Calculated properties

substitutional W on the Pd site in amorphous Pd₇₈Cu₆Si₁₆, mean of the per-site values; RPBE on r²SCAN geometries (remark: the same calculation in r2SCAN missed its lab check; a learned potential made the glass; some hops differ from the host atom's; sites were chosen for an easy hop of the host's atom); activation energy of the vacancy hop relative to that of Pd itself (difference in barriers minus vacancy binding): 0.27 eV